When SiSeS (space group Ima2) is calculated with r2SCAN+rVV10, the magnitude of the S quadrupole coupling constant is 21.3 MHz and the highest nuclear quadrupole resonance frequency of sulfur is 11.5 MHz.
When Sc4SiSe2 (space group Cmcm, No. 63) is calculated with r2SCAN, the ρλ product along the least favorable axis is 38.9 ×10⁻¹⁶ Ω m² and the transport spin polarisation is 11 %.